| Compound | System | Functional | Remark | Result |
|---|---|---|---|---|
| the reaction NCCN* → 2 CN* on Ir(211) | - | rev-vdW-DF2 | this method missed its lab check | activation barrier from the adsorbed reactant 0.60 eV |
| rocksalt TiN | Cd_Ti | RPBE | not checked against measurements | isotropic principal value of the elastic dipole (positive if it expands the crystal) 12.5 eV |
| a Si dangling bond (backed by three C) with N in place of the Si near the interface of SiO2 on the polar faces of 4H-SiC | 0.8 Å into the 4H-SiC from interface 1, the Si face, (0001), of 4H-SiC against SiO2 | hybrid DFT (HSE06) | one site in one model; one charge is only metastable; this method missed its lab check | transition level above valence band of 4H-SiC (+2/+1) -0.30 eV; transition level above valence band of 4H-SiC (0/-1) 3.25 eV; transition level above valence band of 4H-SiC (-1/-2) 3.33 eV |
| amorphous oxide with a metal composition of In:Ga:Zn = 2:1:1 | O atom (bonded to 1 In and 2 Zn; to 1 In and 3 Zn without the defect; 3.56 Å from the defect) at an O vacancy (charge +2; the missing O was bonded to 2 In and 1 Ga; nearest metals In at 2.2 Å, Ga at 2.9 Å, Zn at 3.2 Å, In at 3.4 Å and Ga at 3.8 Å) | LAK on r2SCAN geometries | such values missed their lab check; a learned potential made the glass | quadrupole coupling C_Q of ¹⁷O -3.52 MHz |